crystal	case	theory	remark	result
MoS2 monolayer with an Cl adatom density of 8.6 nm⁻²	reaction Cl(g) → Cl(surface), in-plane supercell area: 1.40 nm2	HSE06//r2SCAN+rVV10	not checked against measurements; a rebuilt layer, which a real surface needn't reach	average reaction energy from zero to this coverage -0.94 eV
an N dangling bond (backed by three Ga) near the interface of Si3N4 on the polar faces of GaN	1.0 Å into the GaN from interface 2, the N face, (000-1), of GaN against Si3N4	HSE06	one site in one model; shallow levels aren't counted	thermodynamically stable charge state for E_F at the GaN valence band maximum 0.00 e; q(E_F = E_CBM), GaN -1 e
bare (100)-oriented TiN surface	ordered monolayer of the phosphonic acid C8H19O3P (R-PO(OH)2 → RPO3* + H2, R = octyl), Γ = 4.48 molecules nm⁻², 2/cell	rev-vdW-DF2	not checked against measurements	SAM formation energy per molecule vs the unfunctionalized surface and gas-phase precursor (negative if exothermic) -3.15 eV; ΔE_rxn per unit area (vs uncoated surface + gas, negative if exothermic) -14.1 eV/nm²; substrate work function before coating 3.19 eV
gaseous Ir(CH2CHCH2)(CO)3	-	ωB97X-D3(BJ)	-	molecular dipole moment 1.85 D